Simulation summary

Q: What does TM give for W_{V} (site 1 of 2) in Ta2NbV2N5 [P3m1, No. 156] (1 in 8) (remark: doubtful: it includes the strain energy of another functional's geometry)?
A: The substitution energy E_sub is 1.44 eV.

Task: estimate the DFT (r2SCAN) result for neutral V_{Nb} (site 1 of 2) in TaNb5Ir2 [P-4m2, No. 115] (32-atom cell, from the pure elements).
Answer: ΔE_f 3.30 eV

Q: What does PET-MAD-S 1.6+D3(BJ) (machine-learned potential) give for the (010) face of In4PAs3 [Pmn2_1, No. 31] (17.1 Å film)?
A: The surface energy γ is 0.70 J/m^2.

Q: What does r2SCAN+rVV10 give for InGe6Te8 [R-3]?
A: The electronic density of states near the Fermi level (within about 0.4 eV) is 0.344 states/eV per atom.

Q: What does DFT-PBEsol give for Al substituting for Hg (site 2 of 2) in MgCdHgS3 [P3m1] (1 in 6) (remark: doubtful: the moment doesn't fit the electron count, so bands are partly filled on this k-mesh)?
A: The total spin moment m_s of the cell is 0.555 μ_B and the maximum spin magnetic moment on a single atom is 0.049 μ_B.

Task: estimate the HISS result for C substituting for N (next to 6 Nb) in Nb3MoN4 [P-6m2] (1 in 16).
Answer: electronic density of states near the Fermi level (within about 0.4 eV) 0.188 states/eV per atom

Task: estimate the DD-r2SCANH result for Cs2AsBr5 [I4mm].
Answer: calculated maximum gap around the Fermi energy 4.710 eV and calculated HOMO-LUMO energy gap ΔE_HL 4.710 eV

Q: What does r2SCAN+SOC give for the (100) face of InGa2As2Sb [I-4m2, No. 119] (4.2 Å film) (remark: doubtful: it includes the strain energy of another functional's geometry)?
A: The surface energy γ is 0.48 J/m^2.